First-principles data

Crystal	Symmetry	Case	Theory	Remark	Typical nearest-neighbour Ru–Ru separation [angstrom]	Typical nearest-neighbor distance from Ru to Al [angstrom]	Typical nearest-neighbour Al–Al separation [angstrom]
Ru2Al3	I4/mmm	Ru randomly substituted for Al, 3.0 per 100 lattice sites, or 5% of the Al sites, begun with parallel moments	DFT (PBEsol)	relaxed without spin	2.99	2.51	2.70
aluminum	Fm-3m	Ru randomly substituted for Al, 5.8 per 100 lattice sites	DFT (PBEsol)	-	3.75	2.67	2.75